Simulation summary

AsPo2Ti2 in R-3m, no. 166 | r2SCAN+rVV10 | E_f: -0.78 eV per atom
Pb3SnTe4 in P4/mmm, no. 123 | the RPA on formation and cohesion (on r2SCAN's orbitals) | atomisation energy per atom within the random phase approximation (RPA): 3.06 eV per atom
As2GeHf3Ru3 in P-62m, no. 189, (20-21) surface | DFT-r2SCAN | surface energy γ: 1.70 J/m²
HfW2O8 in P213 | r2SCAN+rVV10 | ρ: 5.85 g/cc | signed distance to the hull of all other phases (positive above): 81 meV/atom | E_coh: 6.88 eV per atom
Ga2GeN4Zn in I-42m, no. 121 | the study of doping limits (r2SCAN+rVV10, against HSE06's band edges) | n-type doping limit below the CBM: 0.297 eV | E_pin(p-type) − E_VBM: 1.78 eV
KSmTe2 in R-3m, no. 166 | DFT-HSE06 (remark: 4f levels left out) | computed energy band gap: 1.86 eV
K2Ti2O5 in C2/m | DFT-r2SCAN | magnetic moment per atom: 0.00 Bohr magnetons per atom
Nb3Te in Pm-3n, no. 223 | DFT-r2SCAN | magnetic moment per atom: 0.00 Bohr magnetons per atom